Computed values

HSE06-D3(BJ)//r²SCAN+rVV10 with a CCSD(T) cluster correction gives the etch step (*Si)(*SiH)2SiCl + HCl(g) → (*SiH)2SiCl2 + *SiH (HCl breaking the Si-Si back bond) on hydrogen-terminated silicon (110) with one Si-H bond per top-layer atom (supercell cross-section 1.25 nm²) (remark: not checked against measurements) an adsorption energy of the pre-reaction complex (negative if exothermic) of -0.17 eV and a product energy relative to the separated reactants of -0.39 eV.